Calculated properties

Task: estimate the hybrid DFT (HSE06) result for Mg4GeSe5 (space group I4/m, No. 87).
Answer: transverse sound velocity vt of the polycrystalline aggregate 3.103 km s⁻¹ and θD^el 371.6 K

Task: estimate the PET-OMat-S (machine-learned potential) result for Sc4HfZrN4 (space group C2/m, No. 12).
Answer: transverse sound velocity vt of the polycrystalline aggregate 3.964 km s⁻¹ and θD^el 540.1 K

Task: estimate the PET-OMAD-S+D3(BJ) (machine-learned potential) result for LiCuInAlTeS3 (space group P1, No. 1).
Answer: transverse sound velocity vt of the polycrystalline aggregate 2.216 km s⁻¹ and θD^el 267.6 K

Q: What does PET-OMat-S (machine-learned potential) give for Na3Sr3Zn3Bi2As (space group Imm2, No. 44)?
A: The transverse sound velocity vt of the polycrystalline aggregate is 1.712 km s⁻¹ and the θD^el is 185.2 K.

Task: estimate the hybrid DFT (HSE06) result for Zr3Te2Se (space group R32, No. 155).
Answer: transverse sound velocity vt of the polycrystalline aggregate 3.005 km s⁻¹ and θD^el 352.1 K

Q: What does GAM give for ordered Sr2Sb0.5As0.5 (space group Cmcm, No. 63)?
A: The transverse sound velocity vt of the polycrystalline aggregate is 2.141 km s⁻¹ and the θD^el is 210.0 K.

Task: estimate the DFT-PBEsol result for SnGeSi2O8 (space group Cmm2, No. 35).
Answer: transverse sound velocity vt of the polycrystalline aggregate 5.110 km s⁻¹ and θD^el 804.2 K

Task: estimate the DFT-PBEsol result for Ba2Ag2SO3 (space group Fmmm, No. 69).
Answer: transverse sound velocity vt of the polycrystalline aggregate 2.324 km s⁻¹ and θD^el 291.4 K

Task: estimate the DFT-PBEsol result for Li2PbBr4 (space group C2/m, No. 12) (remark: doubtful: two programs disagree under PBEsol).
Answer: transverse sound velocity vt of the polycrystalline aggregate 0.978 km s⁻¹

Q: What does PET-OMAD-S (machine-learned potential) give for K2ZnCdSTe2 (space group Cm, No. 8)?
A: The transverse sound velocity vt of the polycrystalline aggregate is 1.426 km s⁻¹ and the θD^el is 151.6 K.

Task: estimate the DFT (r2SCAN) result for Au (space group R-3m, No. 166).
Answer: transverse sound velocity vt of the polycrystalline aggregate 1.076 km s⁻¹ and θD^el 140.1 K
Experiment gives Au (Fm-3m) a Debye temperature of 165 K (low-temperature value). Experiment gives Au (phase not stated) a transverse speed of sound of 1.2 km/s (hard drawn, isotropic).

Q: What does PET-OMAD-S (machine-learned potential) give for CuAu3In8 (space group Pm-3m, No. 221)?
A: The transverse sound velocity vt of the polycrystalline aggregate is 1.408 km s⁻¹ and the θD^el is 167.2 K.

Task: estimate the DFT-PBEsol result for Au4Ag2ZnCd (space group I4/mmm).
Answer: transverse sound velocity vt of the polycrystalline aggregate 1.334 km s⁻¹ and θD^el 175.9 K

Q: What does DFT-PBEsol give for TlNaTeBr4Cl2 (space group C2, No. 5)?
A: The transverse sound velocity vt of the polycrystalline aggregate is 0.975 km s⁻¹ and the θD^el is 101.0 K.

Q: What does DFT-PBEsol give for Ta4NbMo7 (space group I4/mmm, No. 139)?
A: The transverse sound velocity vt of the polycrystalline aggregate is 2.826 km s⁻¹ and the θD^el is 372.9 K.

Q: What does DFT-PBEsol give for Nb2Ni (space group Fmmm)?
A: The transverse sound velocity vt of the polycrystalline aggregate is 2.774 km s⁻¹ and the θD^el is 375.7 K.

Task: estimate the DFT (r2SCAN) result for Ga4PAs2Sb (space group I-4, No. 82).
Answer: transverse sound velocity vt of the polycrystalline aggregate 2.969 km s⁻¹ and θD^el 342.1 K

Q: What does PET-OMat-S (machine-learned potential) give for KYSeS (space group C2/m, No. 12)?
A: The transverse sound velocity vt of the polycrystalline aggregate is 2.472 km s⁻¹ and the θD^el is 268.8 K.

Task: estimate the DFT-PBEsol result for GaBiTeSe (space group Cm, No. 8).
Answer: transverse sound velocity vt of the polycrystalline aggregate 1.870 km s⁻¹ and θD^el 204.4 K

Q: What does PET-OMat-S (machine-learned potential) give for Ti4TaNbMo6 (space group Cm, No. 8)?
A: The transverse sound velocity vt of the polycrystalline aggregate is 2.350 km s⁻¹ and the θD^el is 311.1 K.

Task: estimate the DFT-PBEsol result for CdHg5Se2Te4 (space group C2, No. 5).
Answer: transverse sound velocity vt of the polycrystalline aggregate 1.356 km s⁻¹ and θD^el 142.5 K

Q: What does DFT-PBEsol give for Li4Ba3SrP4 (space group C2/m, No. 12)?
A: The transverse sound velocity vt of the polycrystalline aggregate is 2.929 km s⁻¹ and the θD^el is 334.4 K.

Task: estimate the MACE-MPA-0 (machine-learned potential) result for Ta4Ni7Ir (space group C2/m, No. 12).
Answer: transverse sound velocity vt of the polycrystalline aggregate 2.496 km s⁻¹ and θD^el 350.5 K

Q: What does DFT-PBEsol give for CsKCd2AsP (space group C2/m)?
A: The transverse sound velocity vt of the polycrystalline aggregate is 2.036 km s⁻¹ and the θD^el is 215.3 K.

Q: What does DFT-PBEsol give for KRbZnSe2 (space group Ima2, No. 46)?
A: The transverse sound velocity vt of the polycrystalline aggregate is 1.613 km s⁻¹ and the θD^el is 172.5 K.

Task: estimate the DFT (r2SCAN) result for ZrPd (space group Cmcm).
Answer: transverse sound velocity vt of the polycrystalline aggregate 2.069 km s⁻¹ and θD^el 260.6 K

Q: What does DFT-PBEsol give for Cs3Au2Br (space group Immm, No. 71)?
A: The transverse sound velocity vt of the polycrystalline aggregate is 0.954 km s⁻¹ and the θD^el is 88.88 K.

Task: estimate the DFT (r2SCAN) result for CaMgTl2BrCl5 (space group P1, No. 1).
Answer: transverse sound velocity vt of the polycrystalline aggregate 1.735 km s⁻¹ and θD^el 191.5 K

Q: What does MEAM (force field) give for Co4Mn3Fe (space group Im-3m, No. 229)?
A: The transverse sound velocity vt of the polycrystalline aggregate is 2.377 km s⁻¹ and the θD^el is 354.7 K.

Task: estimate the PET-OMat-S (machine-learned potential) result for Cd4MgZnSe5Te (space group Cm, No. 8).
Answer: transverse sound velocity vt of the polycrystalline aggregate 1.789 km s⁻¹ and θD^el 193.7 K

Q: What does GFN1-xTB (tight binding) give for B5N2P2As (space group I-4m2, No. 119)?
A: The transverse sound velocity vt of the polycrystalline aggregate is 6.618 km s⁻¹ and the θD^el is 1018 K.

Task: estimate the PET-MAD-S 1.6 (machine-learned potential) result for BaCa2I2Br4 (space group C2, No. 5).
Answer: transverse sound velocity vt of the polycrystalline aggregate 1.289 km s⁻¹ and θD^el 127.0 K